First-principles data

Lu replacing Ca (Lu_Ca) in antiperovskite Ca₃SnO (Pm-3m, cubic) (1 in every 21 substituted) was studied in optB88-vdW, where its calculated gap between filled and empty levels equals 0.000 eV.

Within DFT (r2SCAN), a neutral Se vacancy (next to 3 Ba and 3 Ca) in BaCa3Se4 (P63/mmc) (48-atom cell) is found to have a calculated gap between filled and empty levels of 0.271 eV.

Ga replacing Cd (Ga_Cd) (next to 4 S) in Cd₂ZnS₂Te (P3m1, trigonal) (1 in every 8 substituted) was studied in DFT (LDA), where its calculated gap between filled and empty levels equals 0.000 eV.

Sb replacing Sn (Sb_Sn) (site 1 of 3) in Pb₄Sn₃S₅Se₂ (Cm, monoclinic) (1 in every 9 substituted) was studied in hybrid DFT (HSE06), where its calculated gap between filled and empty levels equals 0.000 eV.